Computed values

Formula & Case & Functional & Remark & Trap energy ET − EV for the -2/-3 transition, with respect to the Si0.5Ge0.5 valence band [eV] \\
\hline
near-interfacial germanium vacancy in a SiO2/Si0.5Ge0.5 heterostructure ((001) orientation, Si0.5Ge0.5 strained to match Si) & Si0.5Ge0.5 side of interface 2, d = 4.9 Å, NN = 2 Ge + 2 Si & r2SCAN meta-GGA & one site in one model; one charge is only metastable; a nearby site is lower; a lower state of another sort isn't counted; the defect moves or rebonds away from this site; the same calculation in HSE06 missed its lab check & 0.94 \\